Computed values

Task: estimate the PBEsol result for a neutral O vacancy in barium calcium bismuth oxide Ba2CaBiO6 [R-3] (30-atom cell, from the pure elements).
Answer: ΔE_f -0.52 eV

Q: What does PET-MAD-S 1.6 (machine-learned potential) give for intermetallic CaIrIn2 [Cmcm]?
A: The Hill shear modulus is 29.60 GPa, the E_VRH is 77.97 GPa, the Voigt-Reuss-Hill Poisson ratio ν_VRH is 0.317, the aggregate compressional wave velocity V_P is 3.590 km s⁻¹, the transverse sound velocity v_t of the polycrystalline aggregate is 1.858 km s⁻¹ and the Debye characteristic temperature from elastic data is 219.8 K.

Task: estimate the LDA result for intermetallic TiCrMnAl [F-43m].
Answer: density of electronic states g(E) within roughly 0.2 eV on either side of the Fermi level 1.345 states/eV per atom, average electron speed at the Fermi level 1.731 10⁵ m/s, electron spin polarization in an energy window around E_F -30.11 % and maximum spin magnetic moment on a single atom 2.052 Bohr magnetons

Task: estimate the r2SCAN result for intermetallic VMnCoPt [P-1] (remark: doubtful).
Answer: density of electronic states g(E) within roughly 0.4 eV on either side of the Fermi level 0.611 states/eV per atom, electron spin polarization in an energy window around E_F -75.72 %, Hill shear modulus 94.01 GPa, E_VRH 236.4 GPa, maximum spin magnetic moment on a single atom 3.516 Bohr magnetons and Voigt-Reuss-Hill Poisson ratio ν_VRH 0.257

Task: estimate the r2SCAN result for Ti4Fe2Ir4Pd2ZnGa3 [Fmm2].
Answer: magnetic moment per atom 0.08 Bohr magnetons per atom

Task: estimate the vdW-DF-cx result for substitutional Zn on the Al site (site 2 of 2) in hafnium niobium aluminum carbide Hf4Nb2Al3C3 [C2/c] (1 in 6) (remark: doubtful: it includes the strain energy of another functional's geometry).
Answer: substitution energy E_sub 0.62 eV

Task: estimate the HISS+SOC result for the (100) surface of V4NiGa [Cmmm] (7.8 Å film).
Answer: calculated band gap 0.00 eV

Q: What does LDA give for the magnesium vanadium oxide Mg3VO4 [Cmmm]?
A: The maximum spin magnetic moment on a single atom is 2.271 Bohr magnetons.

Task: estimate the mBEEF result for a (101)-oriented intermetallic Zr8Au surface [I4/mmm] (11.6 Å film).
Answer: WF 3.45 eV

Task: estimate the HISS+SOC result for SnPb7S2Se4Te2 [I4/mmm] (remark: doubtful: the gap is so narrow that the bands may be crossed or inverted).
Answer: calculated band gap 0.13 eV

Task: estimate the r2SCAN result for a neutral Sr interstitial in SrScSb [P4/nmm] (24-atom cell, from the pure elements).
Answer: ΔE_f 3.30 eV

Task: estimate the SevenNet-0 (machine-learned potential) result for the zirconium titanium germanide Zr2TiGe2 [P4/mbm].
Answer: enthalpy of formation -0.79 eV/atom

Task: estimate the PBEsol result for intermetallic RhNi4 [I4/mmm].
Answer: enthalpy of formation 0.05 eV/atom

Q: What does PET-MAD-S 1.6 (machine-learned potential) give for a 2D form of tin platinum sulfide SnPt3S8 [P2/m] (1 layer) (remark: doubtful: it includes the strain energy of another functional's geometry)?
A: The enthalpy of formation is -0.48 eV/atom.

Task: estimate the HSE06 result for substitutional Br on the Te site (7-fold site) in Sc7Si2Te2 [Imm2] (1 in 6).
Answer: substitution energy E_sub 0.62 eV

Q: What does MACE-MPA-0 (machine-learned potential) give for a neutral Ir vacancy (next to 4 Co and 8 Ir) in intermetallic Ir3Co [Pmmm] (32-atom cell, Ir-rich)?
A: The ΔE_f is 2.07 eV.

Task: estimate the MS0 result for the tantalum nitride TaN [I41md].
Answer: calculated band gap 0.67 eV
In the lab, TaN (ε, hexagonal B35) shows a band gap of 0 eV (a metal, no gap).

Task: estimate the r2SCAN result for substitutional Zr on the Ti site in magnesium titanium oxide Mg2TiO4 [P4122] (1 in 4).
Answer: unit-cell parameter a 6.025 Å, c-axis length 8.459 Å, doped-site bond distance d_avg, averaged over the 6 nearest neighbours 2.088 Å and change in average atomic volume 2.532 %

Q: What does HSE06 give for intermetallic NbMo5 [C2/m]?
A: The calculated band gap is 0.00 eV.

Task: estimate the HSE06 result for a (100)-oriented Na2CN2 surface [C2/m] (14.2 Å film).
Answer: calculated minimum direct energy gap 3.655 eV

Task: estimate the HSE06 result for Ca2LaZn2Ga2 [R-3m] (remark: doubtful: it includes the strain energy of another functional's geometry).
Answer: enthalpy of formation -0.45 eV/atom

Task: estimate the BEEF-vdW result for substitutional Ga on the Pb site in lead zinc selenide PbZnSe2 [P63mc] (1 in 8) (remark: doubtful).
Answer: substitution energy E_sub 0.59 eV

Q: What does PBEsol give for a neutral Pd vacancy (site 3 of 3) in intermetallic Pd5Au [C2/m] (36-atom cell)?
A: The density of electronic states g(E) within roughly 0.4 eV on either side of the Fermi level is 1.528 states/eV per atom.

Task: estimate the PBEsol result for Mg2GaPN4 [Pmn21].
Answer: bulk modulus K 164 GPa

Q: What does LDA give for a 2D form of hafnium tin platinum sulfide HfSnPtS6 [P312] (2 layers)?
A: The calculated minimum direct energy gap is 1.455 eV.

Task: estimate the r2SCAN result for SrCo2GeN [Cmcm].
Answer: density of electronic states g(E) within roughly 0.4 eV on either side of the Fermi level 0.531 states/eV per atom

Task: estimate the r2SCAN result for the (100) surface of IrPt3 [P4/nmm] (5.5 Å film) (remark: doubtful: it includes the strain energy of another functional's geometry).
Answer: E_surf 1.92 J m-2

Q: What does rev-vdW-DF2 give for a neutral P vacancy (site 4 of 5) in B6P5As [Cm] (24-atom cell)?
A: The net spin magnetisation per cell is 0.999 Bohr magnetons and the maximum spin magnetic moment on a single atom is 0.304 Bohr magnetons.

Q: What does WC give for a (001)-oriented BaTeS3 surface [Pnma] (16.5 Å film)?
A: The calculated band gap is 1.84 eV.

Q: What does PBEsol give for substitutional Ga on the Ge site in zirconium copper aluminum germanide Zr3CuAl3Ge2 [P-62m] (1 in 6)?
A: The substitution energy E_sub is 0.22 eV.

Task: estimate the r2SCAN result for substitutional Ru on the Si site in beta-Y2Si2O7 (10% Ru) (remark: doubtful).
Answer: calculated widest DOS gap near the Fermi level E_F 2.065 eV

Q: What does SevenNet-l3i5 (machine-learned potential) give for La2Cu2Ga [P4/mbm]?
A: The volume per atom is 23.0 Å³ per atom.